r²SCAN run on ordered In0.5Al0.5N (I-42d), at 300 K finished: 50% quantile of the κL-weighted phonon frequency distribution for a 100 nm grain size = 100 cm⁻¹, 90% quantile of the κL-weighted phonon frequency distribution for a 100 nm grain size = 318 cm⁻¹